When Zn on Al's site in Al2Te2S [C2221] is calculated with r²SCAN+rVV10, against HSE06's band edges, the Zn's acceptor level above the valence-band top is 0.51 eV and the defect's deepest level, from the nearer band edge is 0.51 eV.